DFT results

r2SCAN+rVV10 with HSE06 band edges predicts that β-Ba2TiO4(10-1) on antifluorite Na2O(110) has a band offset VBM(Ba2TiO4) − VBM(Na2O) of -0.670 eV and a band offset CBM(Ba2TiO4) − CBM(Na2O) of 1.50 eV. r2SCAN+rVV10 with HSE06 band edges gives orthorhombic MoP2(010) on a tetragonal ZnF2(110) substrate (remark: this method failed a lab check: a barrier's change between two metals on one substrate) a barrier height Φ_Bn of 1.61 eV and a barrier height Φ_Bp of 4.55 eV. r2SCAN+rVV10 with HSE06 band edges predicts that R-3m NaN3(11-20) on P63/mmc MoSe2(0001), fit 2 has a band offset VBM(NaN3) − VBM(MoSe2) of -0.499 eV and a band offset CBM(NaN3) − CBM(MoSe2) of 3.34 eV. r2SCAN+rVV10 gives a film of cubic CdS(111)A on rhombohedral SnSb2Te4(0001) a W_sep of 0.370 J/m², a shortest interfacial contact distance of 3.12 Å and an interfacial dipole of 0.536 eV.